PET-OMAD-S (machine-learned potential) gives Ta5W2 (R-3m) a lowest optical phonon frequency at Γ (imaginary shown as negative) of 87.34 1/cm.
PET-OMat-S (machine-learned potential) predicts that Sc2SbTe (P63/mmc) has a lowest optical phonon frequency at Γ (imaginary shown as negative) of 69.41 1/cm.